Calculations on La₂Ag₂Al (Immm) with LDA yield a ΔH_f of -0.33 eV per atom.
With PBEsol, we obtain for B₃PAsSb (Cm) a ΔH_f of 0.03 eV per atom.
With r2SCAN+D4, we obtain for ordered Cs₂Se₀.₅S₂.₅ (Cm) (remark: doubtful: it includes the strain energy of another functional's geometry) a ΔH_f of -1.05 eV per atom.
With r²SCAN, we obtain for Y₅LaN₆ (C2/m) a ΔH_f of -1.87 eV per atom.
With r2SCAN+D3(BJ), we obtain for Ba₂MgCaSe₄ (P2/m) (remark: doubtful: it includes the strain energy of another functional's geometry) a ΔH_f of -2.06 eV per atom.
Calculations on Y₄BiAsO₄ (Cmmm) with MACE-MPA-0 (machine-learned potential) yield a ΔH_f of -2.75 eV per atom.
Calculations on LaMn₂AlGaSi (P4mm) with MS-PBEl (remark: doubtful: it relaxed to a cell whose proportions differ from the given one's by over 8%) yield a ΔH_f of -0.27 eV per atom.
Calculations on ZnGa2GeN4 (Pmm2) with PET-OMAD-S (machine-learned potential) yield a ΔH_f of -0.41 eV per atom.